{"formula": "aminated monoclinic HfO2(001), with 3.8 bridging NH2 and 3.8 bridging OH per nm²", "case": "recoil ejection of OH from the surface, one run with OH recoiling as a unit at an initial 8.422 eV along the outward normal, bound to the surface by 2 O–Hf bonds, its O starting 1.69 Å below the uppermost atom, 1.06 nm² supercell at 0 K", "xc": "r²SCAN molecular dynamics", "rise of the OH (at 5.57 fs) [Å]": 0.54, "rise of the OH (at 11.5 fs) [Å]": 1.06, "rise of the OH (at 18.05 fs) [Å]": 1.58, "rise of the OH (at 24.18 fs) [Å]": 2.01, "rise of the OH (at 32.19 fs) [Å]": 2.51, "rise of the OH (at 41.8 fs) [Å]": 3.03}
{"formula": "α-quartz SiO2(10-10) with 7.6 vicinal silanols per nm²", "case": "recoil ejection of OH from the surface, individual trajectory after a 7.778 eV surface-normal kick toward the vacuum on OH as a whole, linked to the slab by 1 O–Si bond, its O located 0.01 Å below the uppermost atom, 1.31 nm² cell at 0 K", "xc": "r²SCAN molecular dynamics", "rise of the OH (at 5.97 fs) [Å]": 0.53, "rise of the OH (at 13.09 fs) [Å]": 1.06, "rise of the OH (at 21.87 fs) [Å]": 1.54, "rise of the OH (at 33.87 fs) [Å]": 2.03, "rise of the OH (at 48.87 fs) [Å]": 2.52, "rise of the OH (at 66.87 fs) [Å]": 3.01}
{"formula": "β-Si3N4(0001) with OH and NH coverages of 6.0 and 6.0 nm⁻²", "case": "recoil ejection of OH from the surface, kick along the outward normal to the group OH as a whole, which has 1 O-Si bond to the surface and whose O is outermost, 1.50 nm² cell at 0 K, one trajectory after a recoil of 7.048 eV", "xc": "r²SCAN molecular dynamics", "rise of the OH (at 6.14 fs) [Å]": 0.53, "rise of the OH (at 12.84 fs) [Å]": 1.00, "rise of the OH (at 22.07 fs) [Å]": 1.52, "rise of the OH (at 35.57 fs) [Å]": 2.05, "rise of the OH (at 52.07 fs) [Å]": 2.54}